Within LAK on r2SCAN geometries, a Ga atom (bonded to 5 O; 3.50 Å from the defect) at interstitial H (charge -1; as a hydroxyl; nearest metals Ga at 2.4 Å, Ga at 2.5 Å, In at 3.1 Å, Ga at 3.3 Å and Ga at 3.3 Å) in amorphous In-Ga-Zn oxide (In:Ga:Zn = 1:2:1) (remark: such values missed their lab check; a learned potential made the glass; metals trap two of the electrons, and in HSE06 such forms are almost never as stable as charge +1; includes a lasting rearrangement of the glass) is found to have a C_Q (e²qQ/h) of ⁷¹Ga of -8.7 MHz.
Within DFT (r2SCAN), a Ga atom (bonded to 4 O; 3.39 Å from the defect) at interstitial H (charge -1; as H on metal; nearest metals Ga at 1.7 Å, Zn at 1.7 Å, Ga at 3.0 Å, Ga at 3.1 Å and Ga at 3.2 Å) in Ga-Zn-O in the amorphous phase (Ga:Zn at. ratio 5:1) (remark: such values missed their lab check; a learned potential made the glass; usually not the lowest form at this charge; includes a lasting rearrangement of the glass) is found to have a C_Q (e²qQ/h) of ⁷¹Ga of -21.7 MHz and an electric field gradient asymmetry parameter of 0.80.